{"formula": "Cs2K2OI2", "sg": "I4/mmm", "xc": "diffusion Monte Carlo on cohesion (with LDA's fixed nodes, against r²SCAN+rVV10)", "diffusion Monte Carlo correction to the cohesive energy [eV/atom]": -0.08}
{"formula": "FrSb3F10", "sg": "C2/m", "xc": "r²SCAN+rVV10", "cell volume per atom [Å³/atom]": 19.2}
{"formula": "Nb2ZnSi", "sg": "I4/mcm", "xc": "r2SCAN meta-GGA", "calculated density [g cm⁻³]": 7.34, "decomposition energy ΔE_d (compound minus competing phases) [meV/atom]": 262, "cohesive energy of the solid [eV/atom]": 5.05, "DOS(E_F) [per eV per atom]": 0.68}
{"formula": "YCoC2H", "sg": "Amm2", "xc": "DFT (PBE)", "cell volume per atom [Å³/atom]": 9.9}
{"formula": "BaCrO2", "sg": "P4/mmm", "xc": "r²SCAN+U+rVV10", "magnetic moment [Bohr magnetons per atom]": 0.00}
{"formula": "TaV2Re3", "sg": "P4/mmm", "case": "no spin", "xc": "r2SCAN meta-GGA", "calculated density [g cm⁻³]": 15.92, "cohesive energy of the solid [eV/atom]": 7.08, "DOS(E_F) [per eV per atom]": 0.35}
{"formula": "Li6O3(O2)5", "sg": "Pm", "xc": "r2SCAN meta-GGA", "remark": "the magnetic order is undecided", "maximum local magnetic moment [Bohr magnetons]": 0.49, "magnetisation μ_0M [T]": 0.38, "magnitude of the spin polarization at the Fermi level [%]": 100, "energy change from FM to the most stable non-FM ordering [meV per magnetic atom]": 1}
{"formula": "Zr2CuH2", "sg": "I4/mmm", "xc": "r2SCAN meta-GGA", "calculated density [g cm⁻³]": 6.60, "decomposition energy ΔE_d (compound minus competing phases) [meV/atom]": 41, "DOS(E_F) [per eV per atom]": 0.68}